DFT results

## AgCu2Al (Imm2)
PET-MAD-S 1.6 (machine-learned potential) results
V/N: 13.6 Å3/atom

## Cr4TaCN4 (P3m1, No. 156), on the lattice of TaNb4CN4
PBE results
magnetization M: 0.59 Bohr magnetons per atom

## cubic AlLaO3, +1% biaxial strain in the (001) plane
PBE+D3(BJ) results
E_strained − E_unstrained: 2.436 meV/atom
average in-plane normal stress (+ tensile, − compressive): 3.683 GPa

## rock-salt BaS (Fm-3m, No. 225)
PBE results
orientationally averaged effective hole mass (harmonic average): 0.576 m₀

## Zr2SSe3, free-standing 2D crystal
r2SCAN results
orientationally averaged effective hole mass (harmonic average): 0.229 m₀

## AuNaCl2 (Amm2, No. 38), at 2 GPa
PBEsol results
N(E) within ~0.2 eV of E_F: 0.085 states/eV per atom

## RuNbO4 (Cmmm), +0.8% biaxial strain in the (100) plane
PBE results
V/N: 11.6 Å3/atom

## NiPt2Fe (Cmmm, No. 65)
PBE results
N(E) within ~0.4 eV of E_F: 1.123 states/eV per atom
maximum local spin moment: 3.031 μB